Computed values

Calculations on In4GaAlP6 (Cm) (on the lattice of In4GaAlAs6) with PBEsol yield a reciprocal of the direction-averaged inverse hole effective mass of 0.084 m0. Calculations on Ca2MnS3 (C2/m) with PBEsol yield an average volume per atom of 20.2 Å³/atom. With r²SCAN+rVV10, we obtain for PbH3BrClF (Pnma) a ΔHf of -0.24 eV/atom. Calculations on AsCl3 (R-3) (at 4 GPa) with HSE06+D3 yield a theoretical Eg of 4.36 eV. With r2SCAN, we obtain for ZnSe (P42/mnm) (+1.5% biaxial strain in the (100) plane) a theoretical direct band gap of 1.903 eV. When unstrained ZnSe (F-43m) is measured, the band gap is 2.7 eV (bulk). Calculations on NbRh2 (Fd-3m) (on the lattice of NbCo2) with r2SCAN yield a bulk elastic modulus of 630 GPa. With HSE06+D3, we obtain for SnPt2S3Se3 (P3m1) a theoretical direct band gap of 1.635 eV. With DD-RSH-CAM, we obtain for MgAl2Se4 (R-3m) a theoretical direct band gap of 2.560 eV. Calculations on Ti4Ni2Si3Ge (Amm2) with r2SCAN yield a ΔHf of -0.72 eV/atom. With HSE12, we obtain for SeOCl2 (P21/m) a theoretical Eg of 4.79 eV. Calculations on Sc2OsNi (P4/mmm) with HSE06 yield an elastic constant C33 of 236.7 GPa, an elastic constant C44 of 57.86 GPa, a Poisson's ratio νH in the Hill approximation of 0.277, a polycrystalline longitudinal sound velocity of 5.170 km s⁻¹, a polycrystalline transverse sound velocity of 2.872 km s⁻¹ and a θD^el of 377.0 K. Calculations on GeH3BCl5AsSi (P21/m) (at 1 GPa) with LDA yield a theoretical Eg of 2.48 eV. Calculations on Zn2SnPbAs4 (Ama2) with PBEsol yield a ΔHf of -0.05 eV/atom. With WC, we obtain for MgSnCl6 (P312) a reciprocal of the direction-averaged inverse hole effective mass of 0.997 m0. Calculations on V7AlN2 (Fm-3m) with PBEsol yield a bulk elastic modulus of 235 GPa. With PBEsol, we obtain for RuMo5Cu2 (P-6m2) an average volume per atom of 14.4 Å³/atom. Calculations on TaW5Mo4 (P4/mmm) with r²SCAN-L (remark: doubtful) yield a mean density of states in a window of roughly ±0.2 eV centred on EF of 0.537 states/eV per atom. Calculations on Sc4IrCoAu2 (R-3m) with vdW-DF2 yield a magnetic moment of 0.06 μ_B/atom. Calculations on Mn3Ge (Pm-3n) with MACE-MPA-0 (machine-learned potential) yield a polycrystalline longitudinal sound velocity of 4.968 km s⁻¹, a polycrystalline transverse sound velocity of 2.724 km s⁻¹ and a θD^el of 392.6 K. With HSE06, we obtain for FeSbSe (P21/c) a theoretical Eg of 1.23 eV. Calculations on AgGaO2 (P3m1) with RPA@r²SCAN yield a ΔHf of -1.38 eV/atom. With r²SCAN+rVV10, we obtain for Mo3WO12 (Cm) (+1% biaxial strain in the (001) plane) a maximum first-shell bond length around molybdenum of 2.183 Å and a (001) out-of-plane strain of -1.319 %. With RPA@r²SCAN, we obtain for TaCu5 (P-62m) a ΔHf of 0.11 eV/atom. Calculations on TiPtSi (P63mc) with PET-OMat-S (machine-learned potential) yield a bulk elastic modulus of 163 GPa. With PBEsol, we obtain for TaW4Cr4 (I4/mmm) (+1% biaxial strain in the (001) plane) a mean density of states in a window of roughly ±0.2 eV centred on EF of 0.558 states/eV per atom, an elastic strain energy of 4.377 meV per atom and an average in-plane normal stress (+ tensile, − compressive) of 5.009 GPa. Calculations on As2S3 (P21/m) with PBEsol yield a θD^el of 264.1 K. As measured, As2S3 (amorphous) has a Debye temperature of 171 K (from elastic constants, sound velocities). Calculations on MnGa4 (Im-3m) with LDA (remark: doubtful: it includes the strain energy of another functional's geometry) yield a ΔHf of -0.20 eV/atom. Calculations on MnCo4MgAl2 (Pmmm) with mBEEF (remark: doubtful: it includes the strain energy of another functional's geometry) yield a ΔHf of -0.30 eV/atom. Calculations on Ni5Al6 (Immm) with r2SCAN yield an average volume per atom of 12.5 Å³/atom. With PBEsol, we obtain for NiPd2Fe (P4/mmm) (+1% biaxial strain in the (001) plane) a (001) out-of-plane strain of -1.274 %. With PBEsol, we obtain for Al4BP5 (I-4m2) (remark: without LO-TO splitting) a highest optical phonon frequency at Γ of 620 cm⁻¹. With rSCAN, we obtain for wurtzite CdS (P63mc) a reciprocal of the direction-averaged inverse hole effective mass of 0.389 m0. Measurements on it find a hole mass of 0.8 m_e (300 K).